Calculated properties

formula	theory	result
Fm-3m BaF2(110) on P63/mmc BN(0001), fit 2	r2SCAN+rVV10 with HSE06 band edges	VBM of BaF2 relative to BN -1.59 eV; CBM of BaF2 relative to BN 1.73 eV
rhombohedral Ba3As2O8(01-12)/cubic GaAs(110) heterostructure	r2SCAN+rVV10 with HSE06 band edges	VBM of Ba3As2O8 relative to GaAs -3.87 eV; CBM of Ba3As2O8 relative to GaAs 1.10 eV
B1 MgO(100)/t-HfO2(001) heterostructure	r2SCAN+rVV10 with HSE06 band edges	VBM of MgO relative to HfO2 2.25 eV; CBM of MgO relative to HfO2 2.63 eV
rhombohedral Bi2Te3(0001)/orthorhombic Ag5SbS4(110) heterostructure, lattice match 2	r2SCAN+rVV10 with HSE06 band edges	VBM of Bi2Te3 relative to Ag5SbS4 0.679 eV; CBM of Bi2Te3 relative to Ag5SbS4 -0.540 eV